At the B2GP-PLYP-D3(BJ)//ωB97X-D3(BJ) level, gaseous NS (name: nitrogen monosulfide) (remark: not checked against measurements) shows a vertical IE of 8.81 eV, an adiabatic ionization potential of 8.79 eV and a vertical electron affinity of 1.02 eV.
According to ωB97M-V//ωB97X-D3(BJ), gaseous NiHI (name: hydridoiodonickel) (remark: not checked against measurements) has a vertical IE of 9.39 eV, an IE_ad (rearranged cation structure) of 7.96 eV and an EA_adiab of 2.74 eV.
At the r2SCAN-D4//ωB97X-D3(BJ) level, gaseous VCl (name: vanadium monochloride) (remark: not checked against measurements; not a one-electron transition, so may not be a spectrum's first strong band) shows a vertical IE of 7.66 eV.
At the ωB97M-V//ωB97X-D3(BJ) level, gaseous Ru(CO)3(py) (name: tricarbonyl(pyridine)ruthenium) (remark: not checked against measurements) shows a vertical IE of 7.15 eV, an adiabatic ionization potential of 6.15 eV, a vertical electron affinity of 0.50 eV, an EA_adiab of 0.87 eV and a VDE of the anion of 1.11 eV.
According to B2GP-PLYP-D3(BJ)//ωB97X-D3(BJ), gaseous Hf(NEtMe)3 (name: tris(ethylmethylamido)hafnium) (remark: not checked against measurements) has a vertical IE of 5.22 eV and an IE_ad (rearranged cation structure) of 4.74 eV.
According to PBE0-D3(BJ)//ωB97X-D3(BJ), gaseous Ru(MeCp)2 (name: bis(methylcyclopentadienyl)ruthenium) (remark: an electronic state is unsure) has a vertical IE of 7.01 eV.
According to ωB97M-V//ωB97X-D3(BJ), gaseous i-C4H10 (name: isobutane) has a vertical IE of 11.36 eV and an adiabatic ionization potential of 10.23 eV.
At the PBE0-D3(BJ)//ωB97X-D3(BJ) level, gaseous AlMe2(O2CH) (name: (formato)dimethylaluminium) (remark: not checked against measurements) shows a vertical IE of 9.71 eV and an adiabatic ionization potential of 8.96 eV.
According to CCSD(T)//ωB97X-D3(BJ), gaseous GeH2(NMe2) (name: (dimethylamido)dihydridogermanium) (remark: not checked against measurements) has a vertical IE of 7.07 eV, an adiabatic ionization potential of 6.37 eV, a vertical electron affinity of 0.79 eV, an EA_adiab of 1.55 eV and a VDE of the anion of 2.41 eV.
At the PBE0-D3(BJ)//ωB97X-D3(BJ) level, gaseous InH2(NMe3) (name: dihydrido(trimethylamine)indium) (remark: not checked against measurements) shows a vertical IE of 6.35 eV, an adiabatic ionization potential of 5.42 eV, a vertical electron affinity of 0.26 eV, an EA_adiab of 0.84 eV and a VDE of the anion of 1.21 eV.
At the r2SCAN-D4//ωB97X-D3(BJ) level, gaseous AlCl2(OH2) (name: aquadichloroaluminium) (remark: not checked against measurements) shows a vertical IE of 7.87 eV, an adiabatic ionization potential of 6.42 eV, a vertical electron affinity of 0.83 eV, an EA (adiabatic, anion made up of loosely associated fragments) of 1.68 eV and a VDE (anion optimizes to a loose complex of fragments) of 3.05 eV.
At the B2GP-PLYP-D3(BJ)//ωB97X-D3(BJ) level, gaseous SnH2Cl2 (name: dichlorodihydridotin) (remark: not checked against measurements) shows a vertical IE of 11.22 eV, an adiabatic ionization potential of 10.64 eV, an EA_adiab of 1.36 eV and a VDE of the anion of 3.07 eV.
According to CCSD(T)//ωB97X-D3(BJ), gaseous Hf(OMe)2 (name: dimethoxohafnium) (remark: not checked against measurements) has a vertical IE of 6.77 eV, an adiabatic ionization potential of 6.35 eV, an EA_adiab of 0.12 eV and a VDE of the anion of 0.30 eV.
At the r2SCAN-D4//ωB97X-D3(BJ) level, gaseous Al(nBu)Cl2 (name: butyldichloroaluminium) (remark: this method's mean absolute error is over its lab check's limit) shows a vertical IE of 9.70 eV.
At the r2SCAN-D4//ωB97X-D3(BJ) level, gaseous TaCl4(OtBu) (name: (tert-butoxo)tetrachlorotantalum) (remark: not checked against measurements) shows a vertical IE of 9.77 eV, an adiabatic ionization potential of 9.32 eV, a vertical electron affinity of 1.51 eV, an EA_adiab of 1.79 eV and a VDE of the anion of 2.09 eV.
According to B2GP-PLYP-D3(BJ)//ωB97X-D3(BJ), gaseous AlFCl2 (name: dichlorofluoroaluminium) has a vertical IE of 12.20 eV and an adiabatic ionization potential of 11.64 eV.
At the CCSD(T)//ωB97X-D3(BJ) level, gaseous CoOF (name: fluorooxocobalt) (remark: not checked against measurements) shows a vertical IE of 11.89 eV, a vertical electron affinity of 2.61 eV, an EA_adiab of 2.62 eV and a VDE of the anion of 2.72 eV.
According to B2GP-PLYP-D3(BJ)//ωB97X-D3(BJ), gaseous WF5(NEt2) (name: (diethylamido)pentafluorotungsten) (remark: not checked against measurements) has a vertical IE of 10.03 eV, a vertical electron affinity of 1.99 eV, an EA_adiab of 2.41 eV and a VDE of the anion of 2.74 eV.
At the r2SCAN-D4//ωB97X-D3(BJ) level, gaseous SiH3(OSiMe3) (name: (trimethylsiloxy)silane) (remark: not checked against measurements) shows a vertical IE of 9.61 eV and an adiabatic ionization potential of 9.06 eV.
At the r2SCAN-D4//ωB97X-D3(BJ) level, gaseous MoBr2 (name: molybdenum dibromide) (remark: not checked against measurements) shows a vertical IE of 8.40 eV, an adiabatic ionization potential of 8.30 eV, a vertical electron affinity of 1.90 eV, an EA_adiab of 2.54 eV and a VDE of the anion of 2.78 eV.
At the ωB97M-V//ωB97X-D3(BJ) level, gaseous BHF (name: fluorohydridoboron) (remark: not checked against measurements) shows a vertical IE of 9.07 eV, a vertical electron affinity of 0.05 eV, an EA_adiab of 0.38 eV and a VDE of the anion of 0.69 eV.
At the PBE0-D3(BJ)//ωB97X-D3(BJ) level, gaseous RuI (name: ruthenium monoiodide) (remark: not checked against measurements) shows a vertical IE of 7.74 eV, an adiabatic ionization potential of 7.74 eV and an EA_adiab of 1.56 eV.
At the PBE0-D3(BJ)//ωB97X-D3(BJ) level, gaseous BH3(CO) (name: carbonyltrihydridoboron) (remark: not checked against measurements) shows a vertical IE of 12.15 eV, an IE_ad (rearranged cation structure) of 10.47 eV, an EA_adiab of 0.18 eV and a VDE of the anion of 1.43 eV.
At the r2SCAN-D4//ωB97X-D3(BJ) level, gaseous Ru(cod)(CO)3 (name: tricarbonyl(1,5-cyclooctadiene)ruthenium) (remark: not checked against measurements) shows a vertical IE of 7.58 eV, an adiabatic ionization potential of 6.78 eV, an adiabatic electron affinity (rearranged anion) of 0.65 eV and a vertical detachment energy of the rearranged anion of 1.67 eV.